First-principles data

[DFT-PBEsol] CuIn, (10-10)-cut slab, thickness of about 11 Å, with substitution of the outermost In by Al: average nearest-neighbour interatomic distance = 2.557 Å, thickness d from the bottommost to the topmost atom = 8.850 Å, shortest interatomic distance between a substituted site and the remainder of the film = 2.506 Å
[DFT-HSE06] W3Si4(100) surface (I4/mmm, tetragonal), 7.9 Å thick layer: computed bandgap = 0.00 eV
[r²SCAN+SOC] NbRu2RhAl2 (P4mm), (110) surface, 8.6 Å film (remark: doubtful: it includes the strain energy of another functional's geometry): γ_surf = 2.19 J/m2
[DFT-HSE06] Co4NiAl5(110) surface (P4/mmm, tetragonal), 4.0 Å thick layer (remark: doubtful: it includes the strain energy of another functional's geometry): γ_surf = 2.42 J/m2
[DFT-PBEsol] fluorite-type PtAl2 (Fm-3m), Ga substituting for Pt, 1 in 16 (remark: doubtful): substitution energy E_sub = 2.07 eV
[DFT (LDA)] Ga4AsP2Bi (P-42m, tetragonal): E_mix (ref. Ga4As3Bi and Ga4P3Bi, both P-43m) = 2.871 meV atom⁻¹
[rVV10] ordered Hf0.75Zr0.25S0.5Se1.5 (P3m1, trigonal), Se_S× center (site 2 of 2), supercell size: 36 atoms, reference: pure elements: E_form = 0.62 eV
[DFT-r2SCAN] CuAu-ordered CuInS2 (P-4m2), Ga substituting for In, 1 in 8: substitution energy E_sub = -0.21 eV
[PET-OMat-S (machine-learned potential)] Y8CoAu2 (C2/m, monoclinic): heat of formation = -0.37 eV atom⁻¹
[DFT-PBEsol] CPb3 (Pmmn, orthorhombic): heat of formation = 0.89 eV atom⁻¹
[DFT-HSE06] Au3InSb2(110) surface (I4/mmm, tetragonal), 11.2 Å thick layer: computed bandgap = 0.00 eV
[SG4] LaCu2SnSb (Cmme, orthorhombic), Zn_Cu center (5-fold site), 1 of 12 replaced (remark: doubtful: it includes the strain energy of another functional's geometry): substitution energy E_sub = 0.56 eV
[DFT-PBEsol] ZrCoGa (P-62m, hexagonal): mean atomic volume = 15.0 Å³/atom
[DFT-PBEsol] SnGe5Se3TeS2 (Cm, monoclinic): E_mix (ref. SnGe5Se3Te3 and SnGe5Se3S3, both Cm) = 5.737 meV atom⁻¹
[r²SCAN+rVV10] V3Cr4(11-20) surface (R3m, rhombohedral), 4.0 Å thick layer (remark: doubtful: it includes the strain energy of another functional's geometry): γ_surf = 3.49 J/m2
[DFT-r2SCAN] Mg2ZnO3 (Cmmm, orthorhombic), V_Mg× center (site 3 of 3), calculated in a cell of 48 atoms (remark: doubtful: the moment doesn't fit the electron count, so bands are partly filled on this k-mesh): net magnetic moment of the simulation cell (spin only) = 0.572 μ_B, largest on-site spin moment = 0.054 μ_B